A neutral In vacancy in calcite-type InBO3 (R-3c) (40-atom cell) was studied in TPSS, where its net spin moment of the cell equals 3 μB and its largest spin moment on one atom equals 0.267 μB.
Within PBE+D3(BJ), Pb incorporated on the Al sublattice (next to 3 P and 1 Sb) in ordered AlP₀.₅Sb₀.₅ (Pmm2, #25) (1 out of 12) (remark: doubtful) is found to have a net spin moment of the cell of 0.317 μB and a largest spin moment on one atom of 0.068 μB.